Crystal, Case, Method, Remark, Minimum energy thermochemically required for the reaction at 0 K [eV]
gas-phase dissociative electron attachment e⁻ + GeCl3(OPh) → GeCl3⁻ + OPh, -, r²SCAN-D4//ωB97X-D3(BJ), not checked against measurements, -1.13
gas-phase dissociative electron attachment e⁻ + IrCp(NCMe) → Ir(NCMe)⁻ (as loosely held pieces) + Cp, NCMe: acetonitrile, B2GP-PLYP-D3(BJ)//ωB97X-D3(BJ), not checked against measurements, 2.91
gas-phase DEA reaction AsOF₂ + e⁻ → AsOF⁻ + F, -, PBE0-D3(BJ)//ωB97X-D3(BJ), not checked against measurements, 1.14
gas-phase dissociative ionization e⁻ + Sb(SiMe3) → Sb + SiMe3⁺ + 2 e⁻, -, PBE0-D3(BJ)//ωB97X-D3(BJ), not checked against measurements, 8.58
dissociative electron attachment to gas-phase NbF₅(OH₂) producing NbF₅⁻ and H₂O, -, r²SCAN-D4//ωB97X-D3(BJ), not checked against measurements, -0.75
the gas-phase dissociative electron attachment e⁻ + La(SMe)3 → La(SMe)2 + SMe⁻, -, PBE0-D3(BJ)//ωB97X-D3(BJ), not checked against measurements, 2.10
electron-impact fragmentation of NiCl₂ gas into the cation NiCl⁺ and the atomic anion Cl⁻, -, r²SCAN-D4//ωB97X-D3(BJ), not checked against measurements, 9.53
gas-phase ion-pair formation e⁻ + Et2S2 → CH3CH2SSCH2⁺ (rearranged) + CH3⁻ + e⁻, parent molecule: diethyl disulfide, B2GP-PLYP-D3(BJ)//ωB97X-D3(BJ), not checked against measurements, 10.20
gas-phase DEA reaction AlH₂(CF₃) + e⁻ → AlH(CF₃)⁻ + H, -, CCSD(T)//ωB97X-D3(BJ), not checked against measurements, 1.67
electron-impact fragmentation of GeClI₂ gas into the cation GeI₂⁺ and the atomic anion Cl⁻, -, ωB97M-V//ωB97X-D3(BJ), not checked against measurements, 7.59
gas-phase dissociative ionization e⁻ + BMe2(OMe) → BMe2⁺ + OCH3 + 2 e⁻, -, ωB97M-V//ωB97X-D3(BJ), not checked against measurements, 11.72
the gas-phase dissociative ionization e⁻ + Fe(CO)3(NCMe) → Fe(CO)3⁺ + MeCN + 2 e⁻, NCMe: acetonitrile, PBE0-D3(BJ)//ωB97X-D3(BJ), not checked against measurements, 8.29
gas-phase dissociative ionization e⁻ + nacnac → CH3NCCHC(CH3)NCH3⁺ + CH3 + 2 e⁻, "parent molecule: the neutral radical of the N,N'-dimethyl-2,4-pentanediiminato ligand", PBE0-D3(BJ)//ωB97X-D3(BJ), not checked against measurements, 8.99
the gas-phase ion-pair formation e⁻ + SnH2Cl2 → SnH2Cl⁺ + Cl⁻ + e⁻, -, r²SCAN-D4//ωB97X-D3(BJ), not checked against measurements, 8.21
the gas-phase dissociative electron attachment e⁻ + BiCl3 → BiCl2⁻ + Cl, -, r²SCAN-D4//ωB97X-D3(BJ), not checked against measurements, 0.73
gas-phase dissociative ionization e⁻ + Hacac → acac⁺ (rearranged) + H + 2 e⁻, "parent molecule: acetylacetone (enol), acac: the neutral radical of the acetylacetonato ligand", ωB97M-V//ωB97X-D3(BJ), -, 12.33
gas-phase DEA reaction Mo(O)H + e⁻ → MoO⁻ + H, -, CCSD(T)//ωB97X-D3(BJ), not checked against measurements; some of this molecule's thresholds have a large triples correction; a ground state's spin is unsure, 1.73
gas-phase dissociative ionization e⁻ + SnH2(thf) → SnH(thf)⁺ + H + 2 e⁻, thf: tetrahydrofuran, B2GP-PLYP-D3(BJ)//ωB97X-D3(BJ), not checked against measurements, 8.32
gas-phase dissociative ionization e⁻ + GeCl3(OPh) → GeCl2(OPh)⁺ + Cl + 2 e⁻, -, PBE0-D3(BJ)//ωB97X-D3(BJ), not checked against measurements, 11.78
gas-phase dissociative ionization e⁻ + SiMe3(NCO) → SiMe3 + NCO⁺ + 2 e⁻, -, CCSD(T)//ωB97X-D3(BJ), not checked against measurements, 17.07
gas-phase DEA reaction SbF₅ + e⁻ → SbF₄⁻ + F, -, PBE0-D3(BJ)//ωB97X-D3(BJ), not checked against measurements, -0.53
electron-impact cracking of IrO(OH)₂ gas to IrO(OH)⁺ + OH + 2e⁻, -, r²SCAN-D4//ωB97X-D3(BJ), not checked against measurements, 12.90
the gas-phase dissociative electron attachment e⁻ + TiHCl2 → TiCl2 + H⁻, -, CCSD(T)//ωB97X-D3(BJ), not checked against measurements, 1.79
dissociative ionization of gas-phase LuF₂ by electron impact to give LuF⁺ + F + 2e⁻, -, PBE0-D3(BJ)//ωB97X-D3(BJ), not checked against measurements, 12.84